Relaxed structures from a DFT study of interstitial Ga near the interface of amorphous Al2O3 on amorphous InGaZn4O7

They can include metastable forms and reference structures, such as a clean host or a free molecule. Learned potentials proposed many of the starting structures, and made any amorphous part.

A periodic cell (Al52Ga12In11O155Zn44, charge +2, net moment 1 μB), relaxed in r2SCAN:
274
Lattice="11 0 0 0 11 0 0 0 25.5228" pbc="T T T"
Al 3.64 1.369 0.042
Zn 3.583 4.401 0.061
Zn 0.565 1.338 0.205
O 5.531 3.899 0.178
O 8.577 7.761 0.191
Al 10.698 4.582 0.366
Zn 2.265 6.97 0.383
Zn 5.102 8.643 0.389
Ga 6.657 0.504 0.53
Zn 10.53 7.904 0.453
O 7.018 9.735 0.6
In 7.572 5.816 0.673
O 3.221 8.849 0.803
Zn 8.621 2.311 1.429
O 6.01 7.196 1.438
O 2.99 5.598 1.451
O 3.957 1.875 1.708
O 10.418 1.546 1.826
O 6.881 1.353 2.145
O 7.753 3.978 2.064
O 0.868 7.594 2.105
In 7.735 8.438 2.136
O 10.848 4.462 2.155
In 5.707 3.182 2.276
Zn 4.469 6.504 2.386
Zn 1.351 5.688 2.583
O 8.69 6.585 2.583
Zn 2.368 8.872 2.625
Zn 10.649 10.874 2.756
Ga 3.039 0.934 3.022
O 9.521 9.324 2.992
O 1.641 10.662 3.007
Zn 0.311 2.76 3.171
O 4.858 4.854 3.325
Zn 10.464 7.633 3.517
In 8.916 4.796 3.649
O 3.775 7.873 3.637
O 6.933 9.545 3.688
O 2.134 2.385 3.808
O 4.37 10.95 3.816
Zn 6.29 0.586 3.853
O 5.462 2.474 4.381
O 1.92 5.428 4.456
Zn 5.242 8.915 4.452
In 3.405 3.811 4.632
Ga 8.632 9.966 4.644
O 10.161 3.336 4.709
O 10.256 0.134 4.785
Zn 5.711 5.725 4.841
O 0.922 8.365 4.854
Zn 1.054 10.325 5.013
O 9.921 6.299 5.061
Zn 2.595 7.25 5.083
O 7.532 4.981 5.284
O 7.635 0.386 5.387
O 6.322 7.351 5.601
Zn 4.237 0.481 5.686
In 0.34 4.793 5.747
Zn 9.377 1.534 5.9
Ga 8.101 6.816 5.93
O 8.887 8.617 5.897
O 4.604 4.62 6.084
O 2.373 0.155 6.166
In 6.404 3.202 6.166
O 4.959 9.695 6.224
O 1.765 3.505 6.64
In 10.767 7.946 6.584
Zn 1.431 1.579 6.949
O 3.225 7.621 6.864
Zn 6.573 10.717 6.888
O 5.35 1.397 7.037
O 8.154 2.443 7.144
Zn 5.279 8.058 7.245
O 0.503 6.117 7.442
Zn 2.804 9.53 7.359
O 10.637 1.392 7.582
O 0.82 9.283 7.7
O 8.604 6.756 7.775
Zn 4.582 5.04 7.961
O 6.153 3.953 8.22
Zn 2.251 6.747 8.254
O 6.657 9.545 8.425
Zn 4.168 1.132 8.543
Zn 9.645 2.807 8.52
Ga 1.893 3.733 8.491
O 5.508 6.663 8.568
Zn 10.989 10.757 8.585
Zn 6.918 2.26 8.742
Zn 7.211 5.52 8.821
O 2.474 2.012 8.858
Zn 10.153 5.677 8.911
O 3.766 10.244 8.937
O 3.028 5.01 9.124
In 8.191 8.364 9.13
O 0.298 3.912 9.366
O 8.715 4.402 9.36
O 9.385 10.021 9.602
O 5.619 1.343 9.927
O 2.404 7.498 9.977
Zn 5.595 10.182 10.015
O 8.496 1.961 10.079
O 10.368 7.054 10.278
O 1.024 10.875 10.267
Zn 5.369 7.085 10.424
O 7.398 6.988 10.508
In 2.716 9.498 10.629
Ga 8.399 0.24 10.667
In 2.08 1.576 10.922
Ga 8.344 3.614 11.076
Ga 1.011 7.118 11.091
Zn 3.297 4.99 11.161
O 4.699 8.745 11.155
Zn 10.629 9.749 11.244
Zn 0.254 4.248 11.304
Ga 5.317 2.426 11.372
O 6.539 3.831 11.403
O 7.034 10.304 11.375
O 3.592 3.079 11.478
O 3.384 0.174 11.814
Zn 8.915 6.887 11.758
O 9.5 4.851 11.865
O 1.148 8.724 11.985
O 9.547 0.173 12.145
O 0.598 2.498 12.094
O 1.508 5.583 12.084
O 4.742 5.984 12.117
O 9.384 8.601 12.607
Zn 6.476 5.21 12.808
Zn 5.298 8.353 12.841
Ga 10.105 1.698 12.925
O 8.506 2.635 12.991
O 5.532 1.59 13.141
Zn 7.972 9.836 13.056
Al 4.02 0.469 13.389
Zn 0.031 8.657 13.625
O 7.977 6.178 13.66
Zn 9.553 5.081 13.806
Al 1.441 5.718 14.034
Ga 4.151 6.221 14.044
O 2.653 7.308 14.013
Zn 1.444 2.588 14.148
Ga 7.122 2.236 14.158
Zn 4.332 3.103 14.151
O 2.986 4.618 14.211
O 10.99 6.807 14.195
O 6.622 8.553 14.152
O 3.084 1.618 14.255
O 0.175 4.216 14.347
O 4.26 9.884 14.303
O 10.975 1.319 14.445
O 6.217 3.97 14.389
O 7.221 10.932 14.6
O 1.266 9.716 14.75
Al 2.794 8.838 14.917
Al 7.661 7.337 14.985
Al 5.851 9.91 15.294
Al 0.357 0.042 15.531
O 7.931 1.992 15.858
O 9.104 7.892 15.888
O 1.412 5.715 15.998
O 4.323 5.79 15.97
Al 10.905 6.906 15.979
O 9.715 10.459 15.958
Al 8.176 0.282 16.059
Al 5.987 4.779 16.072
O 1.703 3.174 16.203
O 4.628 3.32 16.23
Al 0.141 4.192 16.194
Al 3.01 4.423 16.194
O 6.752 6.458 16.189
O 9.94 5.561 16.518
O 5.371 0.244 16.555
O 3.144 8.328 16.567
O 6.377 8.976 16.707
O 0.948 0.528 17.028
O 7.428 4.252 17.019
O 0.346 8.287 17.047
Al 9.739 9.065 17.036
Al 4.91 1.845 17.201
O 10.119 3.15 17.197
Al 1.671 1.98 17.521
Al 8.097 2.679 17.526
Al 3.573 6.574 17.511
Al 8.59 5.416 17.621
Al 6.453 7.518 17.803
O 7.77 10.989 17.765
O 3.107 4.832 17.925
Al 1.914 8.687 17.854
O 3.339 1.541 17.957
Al 6.11 10.292 18.024
O 6.27 2.399 18.241
O 5.093 6.547 18.434
O 7.813 6.671 18.577
O 2.446 7.251 18.664
O 9.522 9.473 18.724
O 2.264 10.069 18.845
O 8.979 1.925 18.932
O 1.221 2.982 18.904
Al 10.341 3.161 19.055
O 9.186 4.6 19.134
O 5.955 8.843 19.082
O 5.146 0.199 19.345
Al 9.006 0.185 19.263
Al 3.376 0.368 19.287
Al 2.572 4.23 19.502
Al 5.809 3.138 19.761
O 4.005 3.153 20.09
O 6.508 4.738 20.084
O 1.165 5.32 20.065
Al 5.236 5.962 20.115
Al 10.031 8.531 20.11
Al 8.21 5.656 20.206
O 0.758 8.441 20.151
O 10.715 0.282 20.286
Al 2.041 6.994 20.369
O 9.366 7.018 20.497
Al 1.217 10.171 20.453
O 3.6 5.614 20.633
Al 5.054 8.674 20.605
O 7.809 10.891 20.568
O 2.483 0.444 20.813
Al 6.153 0.393 20.923
O 10.6 3.057 20.903
O 3.325 8.367 21.003
O 5.943 2.118 21.184
O 5.886 7.195 21.207
Al 0.613 4.391 21.435
Al 10.776 1.473 21.678
O 9.543 9.218 21.674
O 5.322 10.02 21.672
Al 4.268 2.669 21.859
O 2.236 3.781 22.042
O 8.398 5.573 22.059
O 1.85 6.654 22.157
Al 9.052 7.318 22.229
Al 8.447 10.528 22.25
O 0.982 10.084 22.385
O 9.268 1.178 22.542
Al 3.314 5.361 22.532
Al 2.377 0.344 22.61
O 3.991 1.174 22.779
O 4.741 4.122 22.816
Al 2.992 8.098 22.779
O 1.095 1.646 22.941
O 6.864 0.352 22.985
O 10.816 4.814 22.974
O 7.655 7.96 23.033
Al 5.997 7.244 23.114
O 4.232 6.855 23.171
O 10.463 7.514 23.302
O 7.571 3.403 23.411
Al 8.981 4.591 23.365
Al 10.643 9.334 23.409
Al 5.089 10.583 23.407
O 3.282 9.867 23.512
Al 7.919 1.689 23.571
Al 0.84 6.369 23.683
Al 1.666 3.285 23.787
O 8.988 9.979 23.92
Al 6.057 4.236 24.014
O 2.299 5.108 24.099
O 5.772 8.892 24.108
O 6.549 5.899 24.229
O 1.956 7.882 24.248
Al 7.728 8.91 24.58
O 3.053 2.756 24.753
Al 2.139 9.586 25.038
O 5.069 0.43 25.094
O 0.421 3.17 25.123
O 9.092 4.74 25.144
O 0.316 9.554 25.122
O 8.02 1.486 25.293
O 0.36 6.149 25.446
O 2.195 0.34 25.513

A periodic cell (Al52Ga12In11O155Zn44, charge +3), relaxed in r2SCAN:
274
Lattice="11 0 0 0 11 0 0 0 25.5228" pbc="T T T"
O 2.208 0.328 0.017
Al 3.649 1.362 0.04
Zn 3.597 4.39 0.053
Zn 0.579 1.335 0.196
O 5.546 3.899 0.168
O 8.585 7.752 0.198
Zn 2.316 6.932 0.326
Al 10.711 4.581 0.362
Zn 10.548 7.898 0.437
Zn 5.114 8.646 0.376
Ga 6.672 0.503 0.518
In 7.573 5.816 0.65
O 7.027 9.732 0.601
O 3.231 8.824 0.795
Zn 8.634 2.325 1.415
O 6.025 7.194 1.439
O 3.002 5.59 1.455
O 3.968 1.881 1.707
O 10.43 1.557 1.827
O 6.891 1.357 2.139
O 7.765 3.994 2.063
O 0.854 7.603 2.121
In 7.739 8.44 2.137
O 10.853 4.471 2.157
In 5.723 3.187 2.255
Zn 4.476 6.514 2.376
Zn 1.351 5.71 2.568
O 8.719 6.611 2.63
Zn 2.363 8.86 2.601
Zn 10.643 10.882 2.743
Ga 3.044 0.938 3.009
O 9.515 9.341 3.01
O 1.649 10.663 2.999
Zn 0.319 2.774 3.167
O 4.889 4.866 3.318
Zn 10.451 7.635 3.516
O 3.775 7.872 3.643
In 8.922 4.806 3.655
O 6.929 9.534 3.706
Zn 6.296 0.584 3.836
O 2.14 2.383 3.823
O 4.37 10.955 3.826
O 5.456 2.475 4.376
Zn 5.218 8.942 4.443
O 1.922 5.441 4.457
In 3.42 3.832 4.584
Ga 8.636 9.971 4.649
O 10.173 3.356 4.718
O 10.265 0.142 4.793
Zn 5.73 5.743 4.835
O 0.944 8.389 4.877
Zn 1.081 10.355 4.968
O 9.917 6.328 5.122
Zn 2.609 7.256 5.098
O 7.54 4.988 5.305
O 7.631 0.39 5.389
O 6.333 7.351 5.648
Zn 4.231 0.495 5.688
In 0.347 4.818 5.752
Zn 9.382 1.532 5.895
O 8.891 8.645 5.938
Ga 8.12 6.84 5.959
In 6.403 3.206 6.135
O 4.593 4.64 6.066
O 2.363 0.159 6.188
O 4.923 9.687 6.238
In 10.785 8.002 6.587
O 1.749 3.527 6.675
Zn 1.42 1.605 6.928
O 3.247 7.59 6.904
Zn 6.564 10.688 6.865
O 5.362 1.388 7.049
O 8.164 2.457 7.136
Zn 5.293 8.031 7.245
Zn 2.835 9.532 7.354
O 0.486 6.152 7.466
O 10.645 1.36 7.596
O 0.88 9.194 7.836
Zn 4.524 5.015 7.939
O 8.526 6.79 7.85
O 6.097 3.917 8.194
Zn 2.183 6.786 8.276
O 6.635 9.533 8.422
Zn 4.154 1.159 8.537
Zn 9.654 2.811 8.488
Ga 1.877 3.751 8.518
O 5.497 6.631 8.649
Zn 0.039 10.739 8.602
Zn 6.9 2.222 8.687
Zn 7.143 5.492 8.703
O 2.485 2.048 8.905
Zn 10.138 5.726 8.918
O 3.737 10.278 8.947
O 3.02 5.019 9.186
In 8.129 8.37 9.229
O 0.254 3.917 9.346
O 8.671 4.465 9.285
O 9.394 10.022 9.614
O 5.65 1.319 9.932
O 2.603 7.482 10.036
Zn 5.58 10.224 9.971
O 8.49 1.985 10.068
Zn 4.658 7.185 10.239
O 10.489 7.026 10.332
O 1.036 10.911 10.314
Ga 8.412 0.252 10.646
In 2.767 9.587 10.704
O 7.422 7.256 10.858
In 2.105 1.61 10.962
Ga 8.338 3.678 10.957
Ga 1.131 7.124 11.125
O 4.76 8.817 11.161
Zn 0.271 4.274 11.275
Zn 3.33 4.923 11.27
Zn 10.658 9.776 11.256
Ga 5.371 2.379 11.401
O 6.561 3.82 11.397
O 7.087 10.265 11.409
O 3.664 3.064 11.535
O 3.453 0.251 11.833
O 9.508 4.832 11.808
Zn 9.091 6.888 11.874
O 1.221 8.748 11.962
O 9.539 0.269 12.14
O 0.626 2.547 12.104
O 1.554 5.567 12.091
Zn 6.375 8.393 12.121
O 4.755 5.971 12.339
O 9.499 8.685 12.626
Zn 6.548 5.252 12.739
Ga 10.139 1.767 12.948
O 5.615 1.581 13.171
O 8.581 2.772 13.15
Zn 8.228 9.997 13.162
Al 4.069 0.452 13.44
Zn 0.152 8.677 13.646
O 8.05 6.12 13.653
Zn 9.377 4.715 13.778
Al 1.359 5.676 14.044
Ga 4.029 6.178 14.023
O 2.666 7.346 13.998
Zn 4.348 3.116 14.136
O 6.533 8.368 14.057
Ga 7.114 2.325 14.195
Zn 1.477 2.574 14.191
O 2.918 4.574 14.204
O 0.004 6.839 14.163
O 3.132 1.635 14.26
O 0.128 4.195 14.348
O 0.016 1.295 14.428
O 6.199 4.029 14.358
O 4.241 9.917 14.357
O 7.248 10.784 14.599
O 1.31 9.749 14.775
Al 2.844 8.866 14.918
Al 7.674 7.301 14.957
Al 5.856 9.761 15.185
Al 0.348 0.039 15.555
O 7.867 1.934 15.857
O 4.341 5.81 15.857
Al 10.865 6.914 15.939
O 9.106 7.891 15.86
O 1.396 5.699 15.968
O 9.698 10.461 15.954
Al 8.112 0.221 16.077
Al 5.992 4.772 16.072
O 1.688 3.166 16.199
O 4.642 3.331 16.219
Al 0.122 4.193 16.203
Al 2.993 4.413 16.17
O 6.772 6.425 16.167
O 5.417 0.229 16.521
O 9.944 5.563 16.53
O 3.154 8.296 16.563
O 6.384 8.928 16.657
O 7.446 4.224 16.983
O 0.345 8.282 17.018
Al 9.736 9.057 17.027
O 0.915 0.538 17.054
Al 4.93 1.821 17.175
O 10.085 3.137 17.177
Al 1.679 1.972 17.521
Al 8.101 2.654 17.519
Al 3.576 6.598 17.474
Al 8.593 5.391 17.619
Al 6.463 7.491 17.776
Al 1.905 8.669 17.847
O 7.761 10.94 17.783
O 3.35 1.528 17.928
O 3.117 4.852 17.874
Al 6.088 10.261 17.976
O 6.277 2.391 18.228
O 5.109 6.493 18.372
O 7.816 6.653 18.564
O 2.459 7.242 18.655
O 9.533 9.454 18.717
O 2.264 10.059 18.822
O 8.983 1.898 18.92
O 1.222 3.001 18.876
Al 10.337 3.14 19.048
O 5.92 8.812 19.035
O 9.183 4.576 19.131
O 5.146 0.175 19.317
Al 9.008 0.16 19.262
Al 3.38 0.354 19.263
Al 2.584 4.247 19.465
Al 5.809 3.133 19.745
O 4.004 3.16 20.061
O 6.514 4.73 20.072
O 1.179 5.314 20.055
Al 5.246 5.958 20.082
O 0.767 8.43 20.134
Al 10.04 8.517 20.105
Al 8.214 5.641 20.203
O 10.72 0.267 20.279
Al 2.051 6.989 20.36
Al 1.224 10.161 20.438
O 9.367 7.006 20.489
O 3.61 5.617 20.608
Al 5.054 8.674 20.586
O 7.811 10.873 20.568
O 2.49 0.438 20.792
Al 6.152 0.384 20.886
O 10.617 3.039 20.891
O 3.326 8.369 20.991
O 5.932 2.104 21.162
O 5.892 7.194 21.181
Al 0.633 4.373 21.42
Al 10.783 1.456 21.673
O 9.554 9.206 21.67
O 5.331 10.017 21.657
Al 4.256 2.67 21.839
O 2.257 3.77 22.041
O 8.41 5.561 22.056
O 1.862 6.644 22.147
Al 9.059 7.307 22.222
Al 8.447 10.515 22.247
O 0.995 10.072 22.371
O 9.275 1.165 22.537
Al 3.328 5.36 22.518
Al 2.388 0.336 22.592
O 3.994 1.173 22.769
O 4.751 4.118 22.8
Al 2.999 8.101 22.765
O 1.103 1.636 22.938
O 6.872 0.345 22.994
O 10.837 4.797 22.965
O 7.663 7.95 23.026
Al 6.004 7.243 23.096
O 4.24 6.858 23.155
O 10.469 7.502 23.298
O 7.584 3.395 23.406
Al 8.999 4.577 23.357
Al 10.651 9.326 23.396
Al 5.102 10.589 23.394
O 3.292 9.868 23.508
Al 7.93 1.68 23.565
Al 0.848 6.36 23.668
Al 1.674 3.279 23.781
O 8.996 9.967 23.917
Al 6.067 4.23 23.995
O 2.318 5.109 24.097
O 5.785 8.89 24.101
O 6.548 5.897 24.219
O 1.962 7.881 24.233
Al 7.736 8.9 24.574
O 3.057 2.748 24.753
Al 2.149 9.58 25.032
O 5.079 0.427 25.093
O 0.432 3.167 25.124
O 9.105 4.74 25.138
O 0.326 9.551 25.113
O 8.037 1.486 25.291
O 0.383 6.146 25.443

A periodic cell (Al52Ga12In11O155Zn44, charge +3), relaxed in r2SCAN:
274
Lattice="11 0 0 0 11 0 0 0 25.5228" pbc="T T T"
Al 3.643 1.335 0.008
Zn 3.532 4.316 0.033
Zn 0.588 1.309 0.203
O 5.472 3.771 0.155
O 8.612 7.742 0.221
Al 10.714 4.529 0.343
Zn 2.3 6.925 0.356
Zn 5.127 8.625 0.426
Ga 6.671 0.48 0.523
Zn 10.565 7.847 0.453
O 7.054 9.715 0.6
In 7.622 5.82 0.69
O 3.23 8.803 0.791
Zn 8.631 2.315 1.393
O 3.012 5.551 1.427
O 6.051 7.191 1.474
O 3.927 1.879 1.674
O 10.437 1.554 1.827
O 6.886 1.366 2.121
O 7.765 3.987 2.053
O 10.865 4.435 2.139
O 0.884 7.571 2.106
In 5.706 3.18 2.248
In 7.77 8.45 2.163
Zn 4.471 6.501 2.365
Zn 1.365 5.666 2.558
O 8.736 6.597 2.612
Zn 2.359 8.878 2.601
Zn 10.661 10.893 2.769
Ga 3.052 0.954 3.013
O 9.547 9.344 3.04
O 1.662 10.679 3.004
Zn 0.342 2.758 3.182
O 4.888 4.862 3.309
Zn 10.498 7.651 3.518
In 8.959 4.792 3.636
O 3.798 7.897 3.608
O 6.973 9.604 3.692
O 2.169 2.404 3.841
O 4.402 10.983 3.805
Zn 6.342 0.631 3.853
O 5.486 2.498 4.382
O 1.95 5.453 4.441
Zn 5.232 9.014 4.369
In 3.451 3.847 4.628
O 10.218 3.38 4.728
Ga 8.666 10.016 4.678
O 10.293 0.189 4.809
Zn 5.78 5.74 4.792
O 0.966 8.432 4.845
Zn 2.612 7.28 5.049
Zn 1.1 10.399 5.017
O 9.962 6.359 5.082
O 7.586 4.991 5.275
O 7.672 0.451 5.402
O 6.404 7.381 5.508
Zn 4.279 0.564 5.664
In 0.386 4.848 5.76
Zn 9.428 1.598 5.93
Ga 8.171 6.849 5.903
O 8.925 8.692 5.971
O 4.652 4.673 6.078
O 2.412 0.254 6.175
In 6.452 3.25 6.164
O 5.001 9.745 6.193
In 10.84 8.016 6.58
O 1.811 3.613 6.722
O 3.228 7.688 6.834
Zn 6.588 10.785 6.891
O 5.375 1.473 7.029
Zn 1.493 1.695 6.963
Zn 5.26 8.032 7.048
O 8.215 2.52 7.174
Zn 2.865 9.616 7.333
O 0.579 6.19 7.447
O 10.703 1.508 7.613
O 0.876 9.357 7.726
O 8.661 6.791 7.755
Zn 4.61 5.066 7.969
O 6.215 4.042 8.221
Zn 2.316 6.839 8.285
O 5.553 6.74 8.435
Zn 4.19 1.26 8.53
O 6.733 9.734 8.491
Zn 9.701 2.896 8.59
Ga 1.928 3.875 8.574
Zn 0.049 10.855 8.576
Zn 6.997 2.36 8.752
Zn 7.271 5.606 8.799
O 2.541 2.165 8.945
Zn 10.228 5.743 8.9
O 3.813 10.362 8.904
In 8.303 8.504 8.971
O 3.111 5.124 9.21
O 8.768 4.51 9.436
O 0.343 4.028 9.471
O 9.439 10.149 9.602
O 5.645 1.521 9.923
O 2.496 7.611 10.007
Zn 5.635 10.409 10.024
O 8.526 2.083 10.138
Zn 5.505 7.522 10.119
O 10.47 7.132 10.232
O 1.056 0.009 10.283
O 7.434 7.149 10.368
In 2.736 9.652 10.58
Ga 8.441 0.343 10.679
In 2.09 1.74 10.965
Ga 8.339 3.765 11.145
Ga 1.076 7.241 11.105
O 4.754 8.902 11.117
Zn 10.697 9.88 11.248
Zn 3.381 5.253 11.306
Ga 5.377 2.605 11.36
O 6.532 4.067 11.44
Zn 0.192 4.416 11.435
O 7.037 10.481 11.419
Zn 8.936 6.972 11.605
O 3.49 0.363 11.688
O 3.685 3.31 11.662
O 9.416 5.063 12.012
O 1.22 8.836 12.019
O 0.554 2.599 12.082
O 1.521 5.715 12.136
O 9.545 0.243 12.206
O 9.41 8.661 12.403
O 4.688 6.215 12.542
Zn 6.516 5.498 12.845
Zn 5.12 8.423 12.824
Ga 10.059 1.817 12.934
O 8.465 2.755 12.94
Zn 8.001 9.825 12.961
O 5.612 1.67 13.116
Al 4.073 0.606 13.306
Zn 10.889 8.694 13.592
Zn 4.218 3.321 13.843
O 7.797 6.617 13.795
Zn 9.444 5.509 13.966
O 3.081 1.757 14.112
Ga 7.065 2.485 14.099
Zn 1.405 2.656 14.123
Al 1.385 5.786 14.105
O 4.056 10.003 14.11
O 2.529 7.39 14.158
O 6.145 4.134 14.336
O 0.151 4.314 14.266
O 2.956 4.749 14.343
O 10.924 6.903 14.28
Ga 4.089 6.427 14.362
O 10.858 1.519 14.5
O 5.415 7.855 14.592
O 1.019 9.899 14.586
Al 2.538 9.082 14.676
O 7.246 9.669 14.731
Al 7.345 7.673 15.268
Al 0.173 0.167 15.503
O 7.658 1.592 15.637
Al 4.986 9.429 15.681
O 9.61 10.481 15.941
Al 7.864 10.841 15.942
Al 0.059 4.134 16.102
Al 5.968 4.671 16.097
O 1.295 5.675 16.091
Al 10.828 6.877 16.078
O 9.016 7.887 16.122
O 1.649 3.121 16.184
O 4.626 3.26 16.181
Al 2.981 4.322 16.22
O 4.309 5.775 16.161
O 3.259 8.97 16.31
O 9.789 5.467 16.354
O 6.878 6.288 16.405
O 5.305 0.032 16.57
O 6.177 8.696 16.827
O 7.448 3.993 16.851
O 0.931 0.455 16.98
O 10.053 2.992 17.04
O 0.445 8.329 16.96
Al 9.824 9.119 17.047
Al 4.894 1.736 17.112
Al 8.171 2.437 17.307
Al 1.655 1.903 17.496
Al 8.411 5.36 17.476
Al 2.065 8.778 17.672
O 7.718 10.752 17.724
Al 3.684 6.181 17.834
O 3.338 1.468 17.919
O 3.091 4.565 18.016
Al 6.471 7.368 18.017
Al 6.089 10.148 18.109
O 6.259 2.221 18.158
O 2.582 7.308 18.5
O 5.189 6.326 18.641
O 7.847 6.541 18.706
O 9.6 9.4 18.75
O 8.975 1.769 18.805
O 2.269 10.044 18.835
O 1.161 2.854 18.899
Al 10.289 3.053 18.966
O 9.19 4.495 18.973
O 6.014 8.719 19.203
Al 9.02 0.068 19.257
Al 3.383 0.336 19.296
O 5.138 0.076 19.383
Al 5.869 2.954 19.699
Al 2.55 4.038 19.653
O 1.187 5.309 19.976
O 4.047 2.979 20.125
O 6.587 4.525 20.114
O 0.807 8.374 20.136
Al 10.081 8.385 20.098
Al 8.322 5.499 20.175
O 10.715 0.241 20.286
Al 5.334 5.736 20.313
Al 2.049 6.979 20.296
Al 1.211 10.123 20.43
O 9.543 6.825 20.528
O 3.627 5.49 20.628
O 7.822 10.793 20.552
Al 5.081 8.519 20.68
O 2.486 0.377 20.813
O 10.522 3.057 20.847
Al 6.171 0.249 20.954
O 3.347 8.252 20.978
O 6.033 1.986 21.166
O 5.922 7.055 21.304
Al 0.515 4.439 21.356
Al 10.764 1.472 21.631
O 9.518 9.092 21.625
O 5.347 9.884 21.714
Al 4.423 2.535 21.865
O 2.136 3.782 21.913
O 8.365 5.497 22.044
O 1.842 6.596 22.113
Al 9.059 7.239 22.221
Al 8.491 10.456 22.224
O 0.99 10.003 22.375
O 9.27 1.128 22.508
Al 3.278 5.286 22.495
Al 2.38 0.279 22.598
O 4.034 1.072 22.766
O 4.749 4.041 22.788
Al 2.984 8.016 22.761
O 1.097 1.601 22.877
O 10.779 4.78 22.947
O 6.886 0.258 22.982
O 7.679 7.855 23.089
O 4.22 6.772 23.18
Al 6.004 7.164 23.186
O 10.464 7.453 23.311
O 7.557 3.335 23.42
Al 8.956 4.536 23.365
Al 10.674 9.258 23.417
Al 5.099 10.487 23.428
O 3.289 9.79 23.499
Al 7.928 1.619 23.551
Al 1.634 3.227 23.699
Al 0.838 6.308 23.661
O 9.026 9.918 23.888
Al 6.044 4.159 24.034
O 2.274 5.021 24.042
O 5.787 8.817 24.142
O 1.955 7.814 24.229
O 6.537 5.817 24.291
Al 7.763 8.867 24.585
O 3.029 2.687 24.668
Al 2.153 9.532 25.02
O 5.075 0.37 25.101
O 0.413 3.118 25.076
O 9.1 4.699 25.142
O 0.337 9.493 25.125
O 8.05 1.432 25.277
O 0.391 6.092 25.44
O 2.202 0.293 25.477
